Simulation summary

Within DD-PBE0 on HSE06 geometries, substitutional Bi paired with the vacancy in alpha-germanium (at the measured lattice, charge -2, spin 1/2, about Cs symmetry, nucleus: Ge with 3 Ge at 2.47 to 2.52 Å, with the most spin, mean of 2 alike) (remark: probably depends on the cell's size; sensitive to the k-mesh; the isotropic part lacks core polarization) is found to have an isotropic ⁷³Ge hyperfine constant of -108 MHz and a uniaxial part (A∥ − A_iso)/2 of the Ge-73 hyperfine tensor of -5.49 MHz.